Simulation summary

At the a thermal average over PBEsol's bands (fitted to HSE06's) level, SmTlS2 (R-3m) (carriers: both) shows a m*_cond (electrons, HSE06 bands) of 1.302 m₀ and a m*_h,cond (HSE06 bands) of 0.335 m₀.